crystal  space group  functional  DOS within ~0.4 eV of E<sub>F</sub> [states/eV per atom]  maximum spin magnetic moment on a single atom [μB]
VAg<sub>4</sub>  C2/m  HISS  0.293  2.784